r2SCAN-D4//ωB97X-D3(BJ) gives the gas-phase dissociation GeH2(thf) → GeH2 + THF (thf: tetrahydrofuran) (remark: not checked against measurements) a BDE at 0 K of 0.84 eV.
hybrid DFT (HSE06) gives Ba5Ga5Pb (P-6m2) (r2SCAN structure) a mean Fermi velocity vF of 5.23 ×10⁵ m/s.
ωB97M-V//ωB97X-D3(BJ) gives the gas-phase dissociative electron attachment e⁻ + Si(OMe)3(StBu) → Si(OMe)2(StBu) + OCH3⁻ (remark: not checked against measurements) a thermodynamic energy threshold E_thr at 0 K of 3.75 eV.
rev-vdW-DF2 predicts that a 2-atom tin nucleus on the clean GaN(10-10) surface (lowest-energy geometry found, no chemical reaction with the support) (remark: the same calculation in r2SCAN+rVV10 missed its lab check) has an island binding energy per atom with respect to well-separated adatoms (> 0 if bound) of 0.27 eV and an energy required to detach a single atom from the cluster onto the bare surface as an isolated adatom of 0.54 eV.
RPBE//rev-vdW-DF2 predicts that *C2H4 + *O → *CH2CH + *OH on Ir(111) has an activation barrier from reactants adsorbed at infinite separation of 1.34 eV.
DFT (r2SCAN) gives the 9 non-hydroxyl O atoms (those within 4 Å of the defect) at interstitial H (charge +1; as a hydroxyl; nearest metals Zn at 2.4 Å, Zn at 2.5 Å, Zn at 2.7 Å, In at 3.1 Å and Ga at 3.4 Å) in amorphous InGaZnO4 of low density (5.53 g/cm³) (remark: not checked against measurements; a learned potential made the glass; includes a lasting rearrangement of the glass; without the cell's charged background, about 0.2 eV higher per unit of positive charge) a mean O 1s ΔBE (initial state, same atoms, defective minus defect-free) of 0.04 eV.
TASK predicts that missing N atom near the interface of a Si4O5N2 film on Si(001) (4.1 Å deep in the a-Si4O5N2 layer measured from interface 1, bonded to 3 Si) (remark: one site in one model; the defect moves or rebonds away from this site; includes a wider rearrangement of the stack; the same calculation in HSE06 missed its lab check) has an effective correlation energy U (negative for negative-U behavior), charge state 0 of 0.81 eV.
HSE06 on r2SCAN+rVV10 geometries gives Pca2₁ ZrO2 with Y on 6.25% and Ta on 6.25% of the cation sites (zero external stress, single Zr28Y2Ta2O64 SQS cell, lowest-lying free (unconstrained) switching path found, 32-f.u. cell) (remark: not checked against measurements) a polarization switching barrier of 30.7 meV per formula unit.
transition-state theory on optB88-vdW//r2SCAN+rVV10 predicts that bis(acetylacetonato)dioxomolybdenum adsorbed on a full inhibitor layer of aniline (bound by aniline → C6H6N* + ½ H2; 2.6 per nm²) on clean (110) surface of molybdenum (simulation cell cross-section 1.54 nm²) (remark: not checked against measurements; with estimated vibrations) has a kB T² d ln k_des/dT for molecular desorption at 250 °C of 1.23 eV, a log10 of the molecular desorption rate constant in s⁻¹ at 150 °C of 3.9, a log10 of the molecular desorption rate constant in s⁻¹ at 250 °C of 6.8 and a log10 of the molecular desorption rate constant in s⁻¹ at 350 °C of 8.6.
optB88-vdW//r2SCAN+rVV10 predicts that the reaction aniline → NHPh* + H* (by N-H scission, opening one of the surface's Si-Si bonds) on Si(110) covered by a monolayer of hydrogen (one atom bound to each uppermost Si) (simulation cell cross-section 1.25 nm²) (remark: not checked against measurements) has an adsorbed-product state energy with respect to the isolated reactants of -0.26 eV.
ωB97M-V//ωB97X-D3(BJ) gives the gas-phase dissociation TaClBr4⁺ (rearranged) → TaBr4⁺ + Cl (remark: not checked against measurements) a dissociation energy at 0 K of 1.11 eV.
HSE06 on r2SCAN geometries predicts that an In atom (bonded to 6 O; 3.92 Å from the defect) at an O vacancy holding one H (charge +1; as H on metal; the missing O was bonded to 1 In, 1 Ga and 1 Zn; nearest metals Ga at 1.8 Å, In at 2.1 Å, Zn at 2.4 Å, In at 3.2 Å and Zn at 3.3 Å) in amorphous In-Ga-Zn-O (In:Ga:Zn = 4:2:3) (remark: such values missed their lab check, which had only other elements; a learned potential made the glass) has a ¹¹⁵In quadrupole coupling C_Q (eQV_zz/h) of 197 MHz.
DFT (r2SCAN) gives an yttrium-for-lithium substitution in rhombohedral LiNbO3 (R3c) a nearest-neighbor Y-O distance (charge state +2) of 2.16 Å and an off-center displacement of Y (charge state +2) of 0.33 Å.
hybrid DFT (HSE06) predicts that H_i defect in amorphous In-Ga-Zn oxide, cation ratio In:Ga:Zn = 2:1:1 (171-atom supercell, sample 6, EF at the CBM, referenced to ½H2) (remark: a learned potential made the glass; not checked against measurements) has a ΔEf of the most stable configuration among the sites, q = +1 of -1.16 eV, an energy of formation at the most favourable site (charge -1, only the hydride included at -1) of 1.09 eV and a minimum formation energy across sites in the -1 charge state (O–H configuration with two electrons trapped nearby) of 0.83 eV.
r2SCAN+rVV10 predicts that a TiC(001)/P4mm-BaTiO3(001)/TiC(001) capacitor under short-circuit boundary conditions (17 cation planes thick, ending in BaO, rock-salt TiC strained to fit the film, abrupt single-domain model, at the interface that the polarization points away from) (remark: not checked against measurements; the electrode is strained by up to 8.2%) has a number of contacts per unit area between film O and electrode Ti atoms of 6.4 per nm², a smallest interatomic separation between film-side O and electrode-side Ti of 1.90 Å, an average O(film)–Ti(electrode) contact distance of 1.90 Å, a number of contacts per unit area between film Ba and electrode Ti atoms of 31.8 per nm², a smallest interatomic separation between film-side Ba and electrode-side Ti of 3.23 Å and an average Ba(film)–Ti(electrode) contact distance of 3.50 Å.
optB88-vdW//rev-vdW-DF2 predicts that the reaction CoCp(CO)* → Co(Cp)* + CO* on Co(0001) (remark: this method puts whole depositions too far uphill) has a reaction energy at infinite separation of the adsorbed species of 0.16 eV.
r2SCAN+rVV10 gives a single Cu adatom on C-covered Ru(0001) (θ_C = 0.25 ML) (remark: this method missed its lab check on metal adatoms; the added element's arrangement is assumed) an adsorption energy referenced to the isolated gas-phase atom (negative if bound) of -3.546 eV.
ωB97M-V//ωB97X-D3(BJ) predicts that the gas-phase dissociative electron attachment e⁻ + Rh(thd)(CO) → Rh(CO) + thd⁻ (thd: 2,2,6,6-tetramethyl-3,5-heptanedionato) (remark: not checked against measurements) has a thermodynamic energy threshold E_thr at 0 K of 0.60 eV.
scalar-relativistic PBE0 predicts that the potassium–chromium neutral-atom pair in isolation (lowest-energy electronic solution found, head-on encounter, energy as ECM) (remark: not checked against measurements) has a minimum internuclear distance at a collision energy of 1000 eV of 0.4834 Å and a minimum internuclear distance at a collision energy of 3000 eV of 0.323 Å.
r2SCAN+rVV10 on rev-vdW-DF2 geometries predicts that an ordered monolayer of the thiol C11H24OS (R-SH → RS* + ½ H2, R = 11-hydroxyundecyl) on pristine (111) facet of Cu (grafting density 5.21 molecules/nm², 2 per simulation cell) (remark: not checked against measurements; without the metal adatoms that real thiolates bind) has a grafting energy per molecule from the vapour onto the ungrafted surface (favourable when negative) of -2.35 eV.
DFT (r2SCAN) gives manganese at the coincidence-lattice interface between Ru(0001) and the O-terminated (0001) face of α-quartz SiO2 (one solute atom per 0.82 nm², with SiO2 strained -0.9% and -0.9% to fit a 13:4 surface-cell match at 13.9° rotation) (remark: not checked against measurements; an idealized interface, with no sites tried inside the SiO2; the fracture surfaces are metastable; the bare oxygen-rich face may have a lower form) a free-surface segregation energy of a solute from a substitutional site in bulk Ru to the Ru fracture surface (negative if bound) of -0.68 eV.
DFT (r2SCAN) gives an osmium-for-silicon substitution in 4H-SiC (lowest-energy configuration for each charge state) (remark: not checked against measurements) a lowest principal value of the force dipole tensor at defect charge q = -1, Fermi level at the top of the valence band (positive when it dilates the crystal) of 6.6 eV, an intermediate principal double-force moment of the defect (elastic dipole, positive = expansive), charge -1, Fermi level at the top of the valence band of 6.6 eV and a largest eigenvalue of the defect force-dipole tensor at charge -1, with the Fermi level at the valence band edge (positive when the defect expands the lattice) of 15.6 eV.
HSE06 on r2SCAN geometries predicts that an O atom (bonded to 2 In and 2 Zn; 3.64 Å from the defect) at an O vacancy holding one H (charge +1; as H on metal; the missing O was bonded to 2 In, 1 Ga and 1 Zn; nearest metals Zn at 1.8 Å, In at 2.0 Å, In at 2.1 Å, Ga at 2.8 Å and Ga at 3.5 Å) in amorphous In-Ga-Zn oxide (In:Ga:Zn = 3:1:2) (remark: such values missed their lab check; a learned potential made the glass) has a ¹⁷O quadrupole coupling C_Q (eQV_zz/h) of 2.63 MHz.
DFT (r2SCAN) predicts that Cl substituting for Si at the Σ9 (221)[1-10] symmetric tilt grain boundary in fluorite CoSi2 (one solute per 1.27 nm² of boundary area) (remark: not checked against measurements) has a Rice-Wang strengthening energy per solute atom (positive = strengthening, negative = embrittling), solute in its most stable site on either fracture surface of -2.71 eV, a W_sep(segregated) − W_sep(clean), solute at the lowest-energy site on either fracture surface of -0.34 J m⁻² and a free-surface segregation energy ΔE_seg^FS in CoSi2, relative to the solute on a substitutional bulk site, for the most stable site on either fracture surface (negative = segregation favored) of -3.82 eV.